First-principles data

Within r²SCAN, SrBa3Si2 in #26 is found to have a ΔE(VB1–VB2) of 0.13 eV.

Within r2SCAN+rVV10, ZnKRb2Br5 in #140 is found to have a ΔE(VB1–VB2) of 0.00 eV.

SnCdAg2SeS3 in #8 was studied in r2SCAN+rVV10, where its ΔE(VB1–VB2) equals 0.01 eV.

AuBi3O6 in #10 was studied in r²SCAN, where its ΔE(VB1–VB2) equals 0.07 eV.